Calculated properties

We ran HSE06 on HfZr3Nb [P-1] (remark: doubtful: it includes the strain energy of another functional's geometry) and found that its formation enthalpy is 0.09 eV per atom.
When InAlS2 [Ima2] is calculated with HSE06, the formation enthalpy is -0.89 eV per atom.
When AuInSn [F-43m] is calculated with PBEsol+D3(BJ) (remark: doubtful: it includes the strain energy of another functional's geometry), the formation enthalpy is -0.19 eV per atom.
When pyrochlore-type Sc2Si2O7 is calculated with SevenNet-l3i5 (machine-learned potential), the formation enthalpy is -3.07 eV per atom.
When Sr2TiRuO6 [Fm-3m] is calculated with SevenNet-0 (machine-learned potential), the formation enthalpy is -2.50 eV per atom.
When Mg4ZrAg5 [P4/mmm] is calculated with AM05 (remark: doubtful: it includes the strain energy of another functional's geometry), the formation enthalpy is -0.20 eV per atom.
We ran HSE06 on La8P4Se2S [C2/m] and found that its formation enthalpy is -1.90 eV per atom.
When WCoGe2Si2 [P4/mmm] is calculated with HSE06, the formation enthalpy is 0.06 eV per atom.
We ran vdW-DF2 on ScTiNi [Pnma] (remark: doubtful: it includes the strain energy of another functional's geometry) and found that its formation enthalpy is -0.38 eV per atom.
When Ti4C3O [R-3m] is calculated with PBEsol, the formation enthalpy is -1.41 eV per atom.
We ran HSE06 on HfTi3C2N2 [R3m] (remark: doubtful: it includes the strain energy of another functional's geometry) and found that its formation enthalpy is -1.42 eV per atom.
When Sr2AlGeAs [P21/m] is calculated with PBEsol, the formation enthalpy is -0.69 eV per atom.
We ran r²SCAN on CaNi2P4 [Fddd] and found that its formation enthalpy is -0.70 eV per atom.
When HfZr2Rh2NiAl3 [Amm2] is calculated with MACE-MPA-0 (machine-learned potential), the formation enthalpy is -0.80 eV per atom.
We ran PBEsol on NbCrP [P-62m] and found that its formation enthalpy is -0.82 eV per atom.
When HfZr2TiS6O2 [C2] is calculated with PBEsol, the formation enthalpy is -1.71 eV per atom.